## Sr3Cr(BO3)3 (R-3)
HSE results
high-frequency dielectric constant: 3.17
optical index n: 1.78
optical birefringence: 0.049
normal-incidence reflectivity from ε_∞: 0.079
high-frequency polarizability α_∞: 18.7 Å³ per formula unit

## MnCO3 (P2/c)
r²SCAN+U and HSE06 results
high-frequency dielectric constant: 2.99
ionic dielectric constant: 5.70
optical index n: 1.73
optical birefringence: 0.215
normal-incidence reflectivity from ε_∞: 0.071
high-frequency polarizability α_∞: 5.10 Å³ per formula unit
experiment: MnCO3 (calcite type, R-3c): refractive index 1.738 (geometric mean of ordinary (twice) and extraordinary indices); MnCO3 (rhodochrosite, R-3c): size of the birefringence 0.22 (at 589 nm)

## K3(B12H12)Br (R-3m)
r²SCAN results
high-frequency dielectric constant: 2.88
ionic dielectric constant: 4.27
optical index n: 1.70
optical birefringence: 0.011
normal-incidence reflectivity from ε_∞: 0.067
high-frequency polarizability α_∞: 29.3 Å³ per formula unit

## KNaMoO2F4 (P4/nmm)
r²SCAN results
remark: has imaginary modes
high-frequency dielectric constant: 2.29
optical index n: 1.51
optical birefringence: 0.142
normal-incidence reflectivity from ε_∞: 0.042
high-frequency polarizability α_∞: 10.5 Å³ per formula unit
maximum polar-mode LO frequency ω_LO: 955 cm-1